crystal, symmetry, functional, formation enthalpy [eV atom⁻¹]
RuCo3Cu2, Pmmm, DFT-PBEsol, 0.23
Er3AlN, "Pm-3m, #221", DFT-PBEsol, -0.95